[PBEsol] perovskite-type SrTiO3 in which barium replaces 1 of the strontium atoms in 4 formula units, (110) film clamped to the lattice of SrRuO3, space group Pm, pseudocubic axes a ≤ b (remark: the same calculation in PBEsol on the r2SCAN+rVV10 structure missed its lab check; functionals give different space groups; for one orientation of the dopants): optical dielectric constant ε_opt (E ∥ a) = 6.10, high-frequency relative permittivity ε∞ in the b direction = 6.10, ε∞ (E ∥ c) = 6.26
[PBEsol] In-doped SrTiO3 perovskite with 1 In on Ti sites and 1 interstitial hydrogen per 4 f.u., lowest arrangement found, stress-free, space group P1, pseudocubic axes a ≤ b ≤ c (remark: the same calculation in PBEsol on the r2SCAN+rVV10 structure missed its lab check): optical dielectric constant ε_opt (E ∥ a) = 5.44, high-frequency relative permittivity ε∞ in the b direction = 5.09, ε∞ (E ∥ c) = 5.06
[PBEsol] perovskite-type SrTiO3 in which calcium replaces 4 of the strontium atoms in 8 formula units, one quasi-random cell, (001) film at +3% biaxial strain, space group Pm, pseudocubic axes a ≤ b (remark: the same calculation in PBEsol on the r2SCAN+rVV10 structure missed its lab check; for one orientation of the dopants): optical dielectric constant ε_opt (E ∥ a) = 5.16, high-frequency relative permittivity ε∞ in the b direction = 5.34, ε∞ (E ∥ c) = 5.72
[LDA] perovskite-type CaZrO3, stress-free, space group Pnma, pseudocubic axes a ≤ b ≤ c (remark: the same calculation in PBEsol on the r2SCAN+rVV10 structure missed its lab check): optical dielectric constant ε_opt (E ∥ a) = 4.63, high-frequency relative permittivity ε∞ in the b direction = 4.72, ε∞ (E ∥ c) = 4.72
[LDA] perovskite SrTiO3 with 2 La substituting for Sr and 1 Sr vacancy per 8 formula units, lowest arrangement found, stress-free, space group P-4m2, pseudocubic axes a ≤ b ≤ c (remark: the same calculation in PBEsol on the r2SCAN+rVV10 structure missed its lab check): optical dielectric constant ε_opt (E ∥ a) = 6.34, high-frequency relative permittivity ε∞ in the b direction = 6.34, ε∞ (E ∥ c) = 6.40
[PBEsol on r2SCAN+rVV10 geometries] rutile TiO2/GeO2 (110) superlattice, 2 and 1 cation planes in turn, stress-free, space group Cmmm, the ideal rutile cell's axes a ≤ b (remark: this method missed its lab check): optical dielectric constant ε_opt (E ∥ a) = 6.23, high-frequency relative permittivity ε∞ in the b direction = 6.23, ε∞ (E ∥ c) = 7.49
[LDA] MgO:Be (rock salt, 4 Be_Mg in 16 f.u.), one quasi-random cell, (001) film clamped to the lattice of VN, space group P1, pseudocubic axes a ≤ b (remark: the same calculation in PBEsol on the r2SCAN+rVV10 structure missed its lab check): optical dielectric constant ε_opt (E ∥ a) = 3.13, high-frequency relative permittivity ε∞ in the b direction = 3.14, ε∞ (E ∥ c) = 3.15
[LDA] rutile TiO2 supercell (16 formula units) with 1 Be substituting for Ti and 2 F for O, lowest arrangement found, stress-free, space group P1, the ideal rutile cell's axes a ≤ b (remark: the same calculation in PBEsol on the r2SCAN+rVV10 structure missed its lab check; the rutile cell is partly reconstructed; the rutile cell can't hold a distortion that may lower it): optical dielectric constant ε_opt (E ∥ a) = 6.66, high-frequency relative permittivity ε∞ in the b direction = 6.79, ε∞ (E ∥ c) = 7.67
[LDA] TiO2 in the rutile structure with Gd on 2 of the Ti sites and 1 O site left vacant in 16 formula units, lowest arrangement found, stress-free, space group P1, the ideal rutile cell's axes a ≤ b (remark: the same calculation in PBEsol on the r2SCAN+rVV10 structure missed its lab check; the rutile cell is partly reconstructed; the rutile cell can't hold a distortion that may lower it): optical dielectric constant ε_opt (E ∥ a) = 6.39, high-frequency relative permittivity ε∞ in the b direction = 6.29, ε∞ (E ∥ c) = 7.22
[r2SCAN+rVV10] Ruddlesden-Popper-type Sr3Ti2O7 with lead substituting for 1 of the strontium atoms in 2 formula units, stress-free, space group P1, the ideal Ruddlesden-Popper cell's axes a ≤ b (remark: not checked against measurements; from finite fields, so perhaps 2-3% low): optical dielectric constant ε_opt (E ∥ a) = 5.38, high-frequency relative permittivity ε∞ in the b direction = 5.33, ε∞ (E ∥ c) = 5.19
[PBEsol] perovskite-type SrTiO3 in which zinc replaces 1 of the strontium atoms in 4 formula units, stress-free, space group Pm, pseudocubic axes a ≤ b ≤ c (remark: the same calculation in PBEsol on the r2SCAN+rVV10 structure missed its lab check): optical dielectric constant ε_opt (E ∥ a) = 6.16, high-frequency relative permittivity ε∞ in the b direction = 5.92, ε∞ (E ∥ c) = 5.32
[LDA] perovskite-type LaAlO3, (110) film at +2% biaxial strain, space group C2/c, pseudocubic axes a ≤ b (remark: the same calculation in PBEsol on the r2SCAN+rVV10 structure missed its lab check): optical dielectric constant ε_opt (E ∥ a) = 4.71, high-frequency relative permittivity ε∞ in the b direction = 4.71, ε∞ (E ∥ c) = 4.79
[PBEsol] a (001) superlattice of rock-salt MgO and CaO, 1 and 1 cation planes in turn, stress-free, space group P4/mmm, pseudocubic axes a ≤ b (remark: the same calculation in PBEsol on the r2SCAN+rVV10 structure missed its lab check): optical dielectric constant ε_opt (E ∥ a) = 3.72, high-frequency relative permittivity ε∞ in the b direction = 3.72, ε∞ (E ∥ c) = 3.68
[PBEsol on r2SCAN+rVV10 geometries] superlattice of alternating (111) layers of perovskite SrTiO3 and CaTiO3, 1 and 1 cation planes in turn, stress-free, space group Pmn21, pseudocubic axes a ≤ b ≤ c (remark: this method missed its lab check): optical dielectric constant ε_opt (E ∥ a) = 6.30, high-frequency relative permittivity ε∞ in the b direction = 6.22, ε∞ (E ∥ c) = 6.22
[PBEsol] perovskite-type LaScO3, (111) film at +2% biaxial strain, space group P21/c, pseudocubic axes a ≤ b ≤ c (remark: the same calculation in PBEsol on the r2SCAN+rVV10 structure missed its lab check): optical dielectric constant ε_opt (E ∥ a) = 5.12, high-frequency relative permittivity ε∞ in the b direction = 5.12, ε∞ (E ∥ c) = 4.95
[LDA] Sr-deficient SrTiO3 perovskite (1 Sr vacancy and 2 H on interstitial sites per 8 f.u.), lowest arrangement found, stress-free, space group Pm, pseudocubic axes a ≤ b ≤ c (remark: the same calculation in PBEsol on the r2SCAN+rVV10 structure missed its lab check): optical dielectric constant ε_opt (E ∥ a) = 6.10, high-frequency relative permittivity ε∞ in the b direction = 5.65, ε∞ (E ∥ c) = 5.84
[LDA] rutile TiO2 with 1 In_Ti and 1 Li_i per 8-f.u. cell, lowest arrangement found, stress-free, space group P1, the ideal rutile cell's axes a ≤ b (remark: the same calculation in PBEsol on the r2SCAN+rVV10 structure missed its lab check): optical dielectric constant ε_opt (E ∥ a) = 6.33, high-frequency relative permittivity ε∞ in the b direction = 6.58, ε∞ (E ∥ c) = 7.58
[r2SCAN+rVV10] TiO2 in the rutile structure with Ga on 2 of the Ti sites and 1 O site left vacant in 8 formula units, lowest arrangement found, (110) film clamped to the lattice of MoO2, space group P1, the ideal rutile cell's axes a ≤ b (remark: not checked against measurements; for one orientation of the dopants; from finite fields, so perhaps 2-3% low): optical dielectric constant ε_opt (E ∥ a) = 4.93, high-frequency relative permittivity ε∞ in the b direction = 4.92, ε∞ (E ∥ c) = 5.77
[PBEsol on r2SCAN+rVV10 geometries] rutile TiO2 with 1 Al for Ti and 1 Ta for Ti in 8 formula units, lowest arrangement found, (001) film at -2% biaxial strain, space group Cm, the ideal rutile cell's axes a ≤ b (remark: this method missed its lab check): optical dielectric constant ε_opt (E ∥ a) = 6.71, high-frequency relative permittivity ε∞ in the b direction = 6.71, ε∞ (E ∥ c) = 7.49
[PBEsol] a (111) superlattice of perovskite SrTiO3 and CaTiO3, 1 and 3 cation planes in turn, stress-free, space group P21, pseudocubic axes a ≤ b ≤ c (remark: the same calculation in PBEsol on the r2SCAN+rVV10 structure missed its lab check): optical dielectric constant ε_opt (E ∥ a) = 6.28, high-frequency relative permittivity ε∞ in the b direction = 6.22, ε∞ (E ∥ c) = 6.22
[PBEsol] Ruddlesden-Popper Sr3Ti2O7 with 2 Sn for Ti in 2 formula units, lowest arrangement found, stress-free, space group P21/m, the ideal Ruddlesden-Popper cell's axes a ≤ b (remark: the same calculation in PBEsol on the r2SCAN+rVV10 structure missed its lab check): optical dielectric constant ε_opt (E ∥ a) = 4.62, high-frequency relative permittivity ε∞ in the b direction = 4.62, ε∞ (E ∥ c) = 4.55
[PBEsol on r2SCAN+rVV10 geometries] anatase TiO2 with 1 Ca for Ti and 1 O vacancy in 12 formula units, lowest arrangement found, stress-free, space group Cm, the ideal anatase cell's axes a ≤ b (remark: this method missed its lab check): optical dielectric constant ε_opt (E ∥ a) = 5.91, high-frequency relative permittivity ε∞ in the b direction = 6.19, ε∞ (E ∥ c) = 5.78
[LDA] rs-MgO, (111) film clamped to the lattice of TiN, space group R-3m, pseudocubic axes a ≤ b ≤ c (remark: the same calculation in PBEsol on the r2SCAN+rVV10 structure missed its lab check; functionals give different space groups): optical dielectric constant ε_opt (E ∥ a) = 3.11, high-frequency relative permittivity ε∞ in the b direction = 3.11, ε∞ (E ∥ c) = 3.11
[PBEsol on r2SCAN+rVV10 geometries] TiO2 in the rutile structure with Al on 2 of the Ti sites and 1 O site left vacant in 16 formula units, lowest arrangement found, (100) film at +1% biaxial strain, space group P1, the ideal rutile cell's axes (remark: this method missed its lab check; the rutile cell can't hold a distortion that may lower it): optical dielectric constant ε_opt (E ∥ a) = 6.17, high-frequency relative permittivity ε∞ in the b direction = 6.31, ε∞ (E ∥ c) = 7.62
[LDA] a (100) superlattice of rutile TiO2 and SnO2, 3 and 3 cation planes in turn, stress-free, space group P2, the ideal rutile cell's axes (remark: the same calculation in PBEsol on the r2SCAN+rVV10 structure missed its lab check): optical dielectric constant ε_opt (E ∥ a) = 5.30, high-frequency relative permittivity ε∞ in the b direction = 5.63, ε∞ (E ∥ c) = 6.13
[PBEsol on r2SCAN+rVV10 geometries] rutile TiO2 with 2 Al for Ti and 1 O vacancy in 8 formula units, lowest arrangement found, (110) film clamped to the lattice of RuO2, space group Cm, the ideal rutile cell's axes a ≤ b (remark: this method missed its lab check): optical dielectric constant ε_opt (E ∥ a) = 5.69, high-frequency relative permittivity ε∞ in the b direction = 5.69, ε∞ (E ∥ c) = 6.34
[PBEsol on r2SCAN+rVV10 geometries] perovskite BaTiO3 supercell of 8 formula units with 1 Ti replaced by Ca and 1 O removed, lowest arrangement found, stress-free, space group P1, pseudocubic axes a ≤ b ≤ c (remark: this method missed its lab check; a lower form of the perovskite cell exists; functionals give different space groups): optical dielectric constant ε_opt (E ∥ a) = 5.49, high-frequency relative permittivity ε∞ in the b direction = 5.04, ε∞ (E ∥ c) = 5.07
[LDA] rutile TiO2 with 3 Ga for Ti and 1 interstitial Ga in 12 formula units, lowest arrangement found, stress-free, space group P1, the ideal rutile cell's axes a ≤ b (remark: the same calculation in PBEsol on the r2SCAN+rVV10 structure missed its lab check; the rutile cell can't hold a distortion that may lower it): optical dielectric constant ε_opt (E ∥ a) = 6.05, high-frequency relative permittivity ε∞ in the b direction = 6.05, ε∞ (E ∥ c) = 7.00
[LDA] Ruddlesden-Popper Sr3Ti2O7, (001) film at +3% biaxial strain, space group Cmc21, the ideal Ruddlesden-Popper cell's axes a ≤ b (remark: the same calculation in PBEsol on the r2SCAN+rVV10 structure missed its lab check): optical dielectric constant ε_opt (E ∥ a) = 5.18, high-frequency relative permittivity ε∞ in the b direction = 5.18, ε∞ (E ∥ c) = 5.19
[PBEsol] rocksalt-structured MgO/CaO superlattice with (110) interfaces, 3 and 1 cation planes in turn, stress-free, space group Pmmm, pseudocubic axes a ≤ b (remark: the same calculation in PBEsol on the r2SCAN+rVV10 structure missed its lab check): optical dielectric constant ε_opt (E ∥ a) = 3.45, high-frequency relative permittivity ε∞ in the b direction = 3.45, ε∞ (E ∥ c) = 3.50
[PBEsol on r2SCAN+rVV10 geometries] rutile modification of TiO2, (111) film at +2% biaxial strain, space group C2, the ideal rutile cell's axes a ≤ b (remark: this method missed its lab check; functionals give different space groups): optical dielectric constant ε_opt (E ∥ a) = 7.00, high-frequency relative permittivity ε∞ in the b direction = 7.00, ε∞ (E ∥ c) = 8.70
[PBEsol on r2SCAN+rVV10 geometries] rutile TiO2 with 1 Al for Ti and 1 Ta for Ti in 8 formula units, lowest arrangement found, (101) film clamped to the lattice of SnO2, space group P1, the ideal rutile cell's axes (remark: this method missed its lab check; for one orientation of the dopants): optical dielectric constant ε_opt (E ∥ a) = 5.85, high-frequency relative permittivity ε∞ in the b direction = 5.79, ε∞ (E ∥ c) = 7.23